First-principles data

Calculations on MnS₃Sc₂ (space group Immm, #71) with r2SCAN (remark: not the ground state; doubtful: it includes the strain energy of another functional's geometry) yield a formation energy of -1.74 eV/atom.